K3La2CeO6 (C2/m) / HSE06 / sizes of the largest moments within atomic spheres (Ce) 0.93 μB
Ca2MnGaO5 (Ima2) / HSE06 / sizes of the largest moments within atomic spheres (Mn) 3.31 μB
calcium copper selenite (C2/c) / HSE06 / sizes of the largest moments within atomic spheres (Cu) 0.73 μB
KRu(SO4)2 (C2/m) / HSE06 / sizes of the largest moments within atomic spheres (Ru) 0.65 μB
C13H13ClCuN2O3 (P-1) / HSE06 / sizes of the largest moments within atomic spheres (Cu) 0.72 μB
KCuNiSe3 (P21/m) / HSE06 / sizes of the largest moments within atomic spheres (Ni) 0.91 μB / sizes of the largest moments within atomic spheres (Se) 0.15 μB / sizes of the largest moments within atomic spheres (Cu) 0.11 μB
Ni2PaTeO8 (Cmmm) / HSE06 / sizes of the largest moments within atomic spheres (Ni) 1.55 μB
sodium perruthenate (I41/a) / HSE06 / sizes of the largest moments within atomic spheres (Ru) 0.38 μB
NiFeTa4O12 (Cmmm) / HSE06 / sizes of the largest moments within atomic spheres (Fe) 3.49 μB / sizes of the largest moments within atomic spheres (Ni) 1.73 μB
Sr2CaSbO6 (P21/c) / HSE06 / sizes of the largest moments within atomic spheres (O) 0.24 μB
Cr3SCl7 (P3m1) / HSE06 / sizes of the largest moments within atomic spheres (Cr) 2.81 μB / sizes of the largest moments within atomic spheres (S) 0.18 μB
HgSbF6 (P42/mcm) / HSE06 / sizes of the largest moments within atomic spheres (Hg) 0.31 μB
Tl2InPaSe4 (P2/m) / HSE06 / sizes of the largest moments within atomic spheres (Pa) 0.96 μB
Ac3Cu2GaO9 (P-3m1) / HSE06 / sizes of the largest moments within atomic spheres (Cu) 1.02 μB / sizes of the largest moments within atomic spheres (O) 0.11 μB
CaMo2O4 (Fd-3m) / HSE06 / sizes of the largest moments within atomic spheres (Mo) 1.73 μB
Rb4MnSbCl12 (P4/mmm) / HSE06 / sizes of the largest moments within atomic spheres (Mn) 3.73 μB
Rb2Ni3PdF12 (R-3m) / HSE06 / sizes of the largest moments within atomic spheres (Ni) 1.74 μB
Na2LiRuF6 (P21/c) / HSE06 / sizes of the largest moments within atomic spheres (Ru) 0.65 μB
Fe3TiV2(PO4)6 (P1) / HSE06 / sizes of the largest moments within atomic spheres (Fe) 4.02 μB / sizes of the largest moments within atomic spheres (V) 2.25 μB
NaMnFe2(PO4)3 (C2/c) / HSE06 / sizes of the largest moments within atomic spheres (Mn) 4.29 μB / sizes of the largest moments within atomic spheres (Fe) 4.00 μB / sizes of the largest moments within atomic spheres (O) 0.11 μB
AgNiTc2O8 (C2/m) / HSE06 / sizes of the largest moments within atomic spheres (Ni) 1.66 μB / sizes of the largest moments within atomic spheres (Tc) 0.21 μB
MgTi5O10 (P21/m) / HSE06 / sizes of the largest moments within atomic spheres (Ti) 0.65 μB
CeNi(BO3)2 (R-3) / HSE06 / sizes of the largest moments within atomic spheres (Ni) 1.74 μB
BiFeO4 (I41md) / HSE06 / sizes of the largest moments within atomic spheres (Fe) 4.04 μB
Rb2AgYbCl6 (Fm-3m) / HSE06 / sizes of the largest moments within atomic spheres (Yb) 0.98 μB
goethite (ferric oxyhydroxide) / HSE06 / sizes of the largest moments within atomic spheres (Fe) 3.97 μB [experimental value: ordered moment = 4 μB (α (goethite), for Fe)]
FeClF (P42/mmc) / HSE06 / sizes of the largest moments within atomic spheres (Fe) 3.35 μB
Na2NiV2O4F6·2H2O (P21/c) / HSE06 / sizes of the largest moments within atomic spheres (Ni) 1.72 μB
BaCeTcN4 (P21/m) / HSE06 / sizes of the largest moments within atomic spheres (Ce) 0.93 μB
Tl2VBrCl5 (Imm2) / HSE06 / sizes of the largest moments within atomic spheres (V) 0.95 μB
K3Li2CdF9 (P-3m1) / HSE06 / sizes of the largest moments within atomic spheres (Cd) 0.32 μB / sizes of the largest moments within atomic spheres (F) 0.23 μB
K2CoPt2O6 (C2/m) / HSE06 / sizes of the largest moments within atomic spheres (Co) 2.63 μB